Crystal & Case & Method & Remark & ²⁷Al quadrupolar coupling constant [MHz] & net unpaired spin inside the atomic Voronoi polyhedron [electrons] \\
\hline
sapphire (Al$_{2}$O$_{3}$) & C-on-Al substitution paired with an Al vacancy, charge 0, spin 1, about C1 symmetry, nucleus: Al with 6 O at 1.89 to 1.95 Å, part of the defect, 3.71 Å from the atom with the most spin & DD-PBE0 on HSE06 geometries & the ground state is unsure & 3.77 & 0.000 \\